Ti₄InSiC₂ in P-6m2 was studied in SevenNet-0 (machine-learned potential), where its G_Hill equals 63.25 GPa, its Hill-averaged Young's modulus equals 166.0 GPa, its C11 equals 230.6 GPa, its C12 equals 108.5 GPa, its C13 equals 105.8 GPa and its C33 equals 223.5 GPa. MnCu₃Te₄ in P-43m was studied in N12, where its total magnetic moment per atom equals 0.26 μ_B/atom.